Simulation summary

With optB88-vdW, we obtain for neutral Ga on the Y site in Y$_2$PtCu$_4$Ga$_3$ (P$\bar{4}$m2) (cell size N$_{atoms}$ = 30) a density of states within about 0.4 eV of the Fermi level of 0.483 states/eV per atom.